First-principles data

Compound & Space group & Case & Functional & Transverse speed of sound in a polycrystal [km/s] & Elastic Debye temperature [K] \\
\hline
GaAl2Cu3O6 & C2/m, #12 & - & PBEsol & 3.678 & 563.9 \\
MgGeN2 & R-3m, #166 & +0.8% uniaxial deformation along [0001] & PBEsol & 5.242 & 811.9 \\
Cd3HgS4 & P-43m & - & PBEsol & 1.748 & 200.9 \\
Mg2SiGeO6 & R3, #146 & - & rigid-ion Morse (force field) & 4.559 & 714.0 \\
Sr5CaN2Bi2 & I4/mmm, #139 & - & PBEsol & 2.680 & 293.0 \\
Sr2TeS & P4/mmm & - & PBEsol & 2.458 & 256.3 \\
Al8OsRu3 & Immm, #71 & - & PET-OMAD-S (machine-learned potential) & 3.934 & 542.5 \\
Na2HF & P4/mmm, #123 & - & PBEsol & 3.469 & 486.4 \\